## MgLaAg2Al (I-4m2), with the lattice vectors of MgLaCu2Al
PET-OMat-S (machine-learned potential) results
lowest q = 0 optical phonon frequency ν_opt (minus sign if imaginary): 93.50 cm⁻¹

## Ti3Fe2Zn (P4/mmm), P = 2.5 GPa
DFT (LDA) results
average DOS within approximately ±0.2 eV of the Fermi level: 0.508 states/eV per atom

## BaCdSn2Se4 (C2/m)
PET-OMat-S (machine-learned potential) results
bulk modulus K: 24 GPa

## In3Ga5Se5S3 (P3m1), at 1 GPa
r2SCAN+D3(BJ) results
lowest q = 0 optical phonon frequency ν_opt (minus sign if imaginary): 15.47 cm⁻¹

## Zr3InN (Pm-3m)
DFT-r2SCAN results
enthalpy of formation: -0.97 eV atom⁻¹

## wurtzite Si0.5Ge0.5 (P63mc)
r2SCANh results
theoretical electronic band gap: 1.09 eV
measured: Si0.5Ge0.5 (alloy, amorphous): optical gap = 1.45 eV (film, hydrogenated a-Si,Ge:H, about 50 at.% Ge, glow discharge, Tauc plot)

## Zr4C2SbTe (P-6m2)
DFT-r2SCAN results
enthalpy of formation: -1.01 eV atom⁻¹

## Cd2Zn4S3Te3 (P3m1)
PET-OMAD-S (machine-learned potential) results
Hill-averaged shear modulus G_H: 20.79 GPa
Young's modulus (Voigt–Reuss–Hill average): 55.29 GPa
C11: 81.52 GPa
C12: 40.35 GPa
C13: 35.01 GPa
C33: 105.6 GPa